Simulation summary

GaAlIn2B2N6 in P1, triclinic, at 3 GPa by BLYP -> calculated band gap 1.85 eV
AlGa2Sb3 in I-4m2, tetragonal, +3.6% uniaxial strain along [100] by PBEsol -> calculated band gap 0.17 eV
scheelite strontium tungstate in I41/a, tetragonal, +0.75% uniaxial strain along [110] by r2SCAN -> calculated band gap 4.95 eV
Al3Fe2 in I4/mmm, tetragonal by r2SCAN -> calculated band gap 0.00 eV
Pb5S4Se in C2/m, monoclinic by r2SCAN -> calculated band gap 0.69 eV
Tl2MgSrCl6 in R-3, rhombohedral by DSH -> calculated band gap 6.70 eV
L12 NiAu3 by HSE06 -> calculated band gap 0.00 eV
SrCaO2 in P4/nmm, 2 + 2 superlattice by HSE06 -> calculated band gap 4.93 eV
θ-alumina, +2% biaxial strain in the (001) plane by CAM-B3LYP -> calculated band gap 9.73 eV; vs expt.: unstrained Al2O3 (θ, C2/m): band gap 7.4 eV
GaInSeTe in P3m1, trigonal, -1.5% biaxial strain in the (0001) plane, other dimensions held by HSE06+D3 -> calculated band gap 1.04 eV
β-hafnium molybdate in C2/c, monoclinic, +2% biaxial strain in the (001) plane by PBEsol -> calculated band gap 2.90 eV
Al3InP4 in P3m1, trigonal by PBEsol -> calculated band gap 1.36 eV
silica (SiO2) in I-42d, tetragonal, +2% uniaxial strain along [110] by HSE06 -> calculated band gap 7.50 eV; vs expt.: unstrained SiO2 (amorphous, fused silica): band gap 8.9 eV
wurtzite MgS in P63mc by HSE06 -> calculated band gap 4.57 eV
Ti2TaNbCu8 in C2/m, +2% biaxial strain in the (010) plane by HISS -> calculated band gap 0.00 eV
Pt2Ti2GeSi in P-4m2, tetragonal, -2.4% biaxial strain in the (001) plane by HSE06 -> calculated band gap 1.53 eV